Simulation summary

| Crystal | Space group | System | Theory | Result | observed |
|---|---|---|---|---|---|
| CaSn2Br6 | P-31m | - | r2SCAN+rVV10 | ρ_calc 4.17 g/cc; energy above the lowest-energy combination of other phases 55 meV atom⁻¹; cohesive energy per atom 3.27 eV per atom | - |
| tetragonal LaRuIrBe2 | I-4m2, #119 | - | phonons alone in PBEsol, at 300 K | electron MFP at 300 K 5.7 nm | - |
| cubic RbCdF3 | Pm-3m, #221 | - | DFT-r2SCAN | ρ_calc 4.92 g/cc; energy above the lowest-energy combination of other phases -13 meV atom⁻¹; cohesive energy per atom 3.60 eV per atom | density 4.971 g/cm³ (perovskite (cubic), 298 K, X-ray) |
| dreyerite (BiVO4) | - | gap: HSE06 | the Bethe-Salpeter equation (on r2SCAN's bands) | S1 exciton binding energy (BSE) 0.464 eV; splitting between the lowest singlet and the lowest bright exciton 0.000 meV; first bright exciton's total oscillator strength 2.32 per nm³; oscillator strength of the first bright exciton along its strongest polarization direction 7.0 per nm³; energy of the lowest singlet exciton relative to the lowest triplet 192.3 meV | - |